Calculated properties

We ran PBEsol on a neutral tantalum-on-molybdenum antisite defect (Ta_Mo) (next to 1 Mo and 7 Ta) in Ta4Mo3 (R-3m) (28-site supercell) and found that its density of states within about 0.4 eV of the Fermi level is 0.821 states/eV per atom.
When TiTa3Mo4 (P4/mmm) is calculated with TASK, the density of states within about 0.4 eV of the Fermi level is 0.931 states/eV per atom.
We ran PBEsol on ZrPtAl (P-62c) and found that its density of states within about 0.4 eV of the Fermi level is 0.475 states/eV per atom.
When a neutral missing carbon atom (V_C) (site 2 of 3) in Si5C3 (P3m1) (32-site supercell) is calculated with r2SCAN+rVV10, the density of states within about 0.4 eV of the Fermi level is 0.093 states/eV per atom.